Calculated properties

DFT (PBEsol) predicts that an As_Se center (next to 1 Mn, 1 Nb and 2 V) in NbVMnSe4 (P1) (1 of 16 replaced) has a substitutional energy of 0.95 eV.
MACE-MPA-0 (machine-learned potential) gives SrCaIrGaO6 (Cm) a max. Γ phonon freq. (computed cell) of 677.5 1/cm and a mixing energy relative to Sr2IrGaO6 and Ca2IrGaO6 in the C2/m structure of 5.466 meV per atom.
DFT (r2SCAN) predicts that a Pb_Bi center in Sr2In2Bi2As (C2/m) (1 of 8 replaced) has a lattice parameter a of 12.94 Å, a lattice constant b of 4.333 Å, a unit-cell parameter c of 8.532 Å, an average nearest-neighbor distance at the 7-coordinate dopant site of 3.388 Å and a ΔV_atom/V_atom of -0.166 %.
DFT (r2SCAN) gives a neutral Sc_In center (site 3 of 3) in YSc2In3N6 (Pmm2) (calculated in a cell of 24 atoms) a calculated widest gap in the density of states around E_F of 1.557 eV and a calculated highest occupied to lowest unoccupied eigenvalue gap of 1.557 eV.
DFT (PBEsol) gives a Fe_Co center in CoNiSi4 (Pmmn) (1 of 4 replaced) a substitutional energy of 0.35 eV.
DFT (r2SCAN) predicts that a neutral V_Sr center (4-fold site) in Sr5Pd2Ag (Fmmm) (calculated in a cell of 32 atoms) has an avg. 1NN radial relaxation around the defect (+ outward, − inward) of 0.204 Å and a greatest distance moved by any host atom of 0.240 Å.
DFT (r2SCAN) gives a nanosheet of VSnSSe3 (Pm) (1L nanosheet) a magnetic moment per atom of 0.18 Bohr magnetons per atom.
hybrid DFT (HSE06) gives a Pb_Sn center in D019 Ti3Sn (doped with 16.7% lead) a DOS near E_F (about ±0.4 eV) of 0.772 states/eV per atom.
DFT (PBEsol) predicts that the (101) surface of SrGaAlSe4 (P4/nbm) (7.2 Å film) has an E_vac − E_VBM of 5.67 eV.
r²SCAN+SOC gives an Ag_Pt center (site 2 of 3) in TaRh6Pt5 (Cmmm) (1 of 15 replaced) (remark: doubtful: it includes the strain energy of another functional's geometry) a substitutional energy of 1.32 eV.
hybrid DFT (HSE06) predicts that PbTi2O5(100) surface (Pmmn) (7.4 Å thick film) has a CBM depth below vacuum of 2.29 eV.
r²SCAN+SOC predicts that InGa2As2Sb (I-4m2) (remark: doubtful: it includes the strain energy of another functional's geometry) has an E_f of -0.33 eV atom⁻¹.
HSE03+SOC predicts that ordered InSe0.5S0.5(100) surface (P2/m) (13.9 Å thick film) has a calculated electronic band gap of 0.00 eV.
EAM (force field) gives Mg6PtAg2 (P-3m1) a lowest optical phonon frequency at Γ (imaginary shown as negative) of 63.35 1/cm.
HSE06@PBE gives MgHf2O5 (Cmcm) a calculated direct band gap of 6.550 eV.
rVV10 predicts that As4S3O (P1) has a mean atomic volume of 22.7 A^3/atom.
hybrid DFT (HSE06) gives Y5Cu4Ga(110) surface (P4/mmm) (7.3 Å thick film) a WF of 3.28 eV.
r²SCAN+SOC predicts that Zr5Mo(110) surface (P4/mmm) (9.3 Å thick film) has a DOS near E_F (about ±0.2 eV) of 1.158 states/eV per atom.
vdW-DF2 predicts that a neutral V_S center in HfAg3S4 (P-43m) (calculated in a cell of 32 atoms) has a DOS near E_F (about ±0.4 eV) of 0.530 states/eV per atom.
MS1 predicts that a neutral B_i center in AlBN2 (P-4m2) (32-atom simulation cell, with respect to the elemental phases) (remark: doubtful: it includes the strain energy of another functional's geometry) has a ΔE_f of 7.14 eV.
TPSSh predicts that In2AlN3 (R3) has a calculated widest gap in the density of states around E_F of 1.272 eV and a calculated highest occupied to lowest unoccupied eigenvalue gap of 1.272 eV.
DFT (PBEsol) predicts that a Zn_Cu center in ScTiCu4GaAl (P4/mmm) (1 of 16 replaced) has a substitutional energy of 0.27 eV.
hybrid DFT (HSE06) predicts that the (001) surface of Au8Cu (I4/mmm) (5.9 Å film) (remark: doubtful) has a WF of 4.90 eV.
r²SCAN+rVV10 predicts that manganese gallate(010) surface (C2/m) (4.5 Å thick film) (remark: not the ground state) has a magnetic moment per atom of 0.71 Bohr magnetons per atom.